Computed values

compound & system & theory & remark & Co solute magnetic moment [μ_B] \\
\hline
Co substituting for Al at the Σ5 (310)[001] symmetric tilt grain boundary in CsCl-type NiAl & 1.29 solute atoms per nm² & PBEsol & - & 1.13 \\
Co at the Σ3 (111)[1-10] symmetric tilt grain boundary (coherent twin) in fcc Cu & substituting for Cu, 3.01 solute atoms per nm² & PBEsol & the solute's site lies off the boundary plane & 1.17 \\
Co at a (11-22)[1-100] STGB in hcp Ru & on Ru sites, solute coverage 4.23 atoms/nm² & PBEsol & the functionals differ on the solute's moment & 0.00 \\
Co-decorated Σ11 (113)[1-10] STGB of FCC Rh & on Rh sites, solute coverage 1.19 atoms/nm² & PBEsol & - & 1.72 \\
Co substituting for Al at the Σ3 (111)[1-10] symmetric tilt grain boundary in CsCl-type RuAl & 3.24 solute atoms per nm² & PBEsol & the functionals differ on the solute's moment & 1.43 \\
substitutional Co on Al sites at the θ-CuAl2 (101)[010] symmetric tilt boundary & 4.34 solute atoms/nm² & r2SCAN & a lower structure of the clean boundary exists; the functionals differ on the solute's moment & 0.99 \\